Computed values

Calculations on CH3CH(CH2)OH* → CH3C(CH2)OH* + H* on W(110) with RPBE//rev-vdW-DF2 (remark: not checked against measurements) yield a ΔE_r (each adsorbed species calculated separately) of -0.49 eV.

Calculations on the etch step F(g) → F (on its neighbour Si), with the surface's Si-Si parted (the first reaction of F• near the C-Si back bond of (*Si)2CF2; once the site has reacted with 1 F2; C in place of the reacting Si atom) on dimer-reconstructed Si(100)-(2×1) surface with each dimer atom capped by one F (1.18 nm² cell) with RPBE//r2SCAN+rVV10 (remark: not checked against measurements; the path was followed in a higher electronic state) yield a ΔE_rxn (separated reactants → product) of -2.94 eV.